Formula	Space group	System	Method	Remark	Result
Ca₃Ta₂O₈	No. 166	-	r2SCAN	-	lowest zone-center optical phonon frequency (negative if imaginary) -85.72 cm^-1
MgCdS₂	No. 6	-	r2SCAN	-	cell volume per atom 25.8 Å^3/atom
Cd₃HgZn₂S₆	No. 156	-	r2SCAN+D3(BJ)	-	heat of formation -0.78 eV atom⁻¹
Ba₄CaTe₅	No. 166	-	optB88-vdW	-	electron effective mass m* 0.31 mₑ
Ta₂Cu₂Si₂AsP	No. 99	-	r2SCAN-L	-	electronic DOS in a window of about ±0.2 eV centered on the Fermi energy 0.381 states/eV per atom
SrCaI₄	No. 10	+2% biaxial strain in the (100) plane	r2SCAN+D3(BJ)	-	theoretical direct gap Eg,dir 4.010 eV
Cs₂PdSe₂	No. 71	on the lattice of Cs2PdS2	PBEsol	-	static dielectric constant ε0 9.4
Co2RuSn	Fm-3m	-	PBEsol	without LO-TO splitting	highest Γ-point phonon frequency 225 cm^-1
RbBe₂F₅	No. 5	+3% shear strain between [010] and [100]	PBEsol	without LO-TO splitting	highest Γ-point phonon frequency 951 cm^-1
AgAu₄Sn	No. 216	-	r2SCAN	-	density 14.21 g cm⁻³; average nearest-neighbor distance ⟨dNN⟩ 2.911 angstrom; length of lattice vector a 7.798 angstrom; average distance from Au to its 6 nearest neighbors 2.757 angstrom
TaMo2	Cmcm	-	EAM (force field)	-	K0 237 GPa
TiRuFeGe	No. 216	-	HSE06	without LO-TO splitting	highest Γ-point phonon frequency 286 cm^-1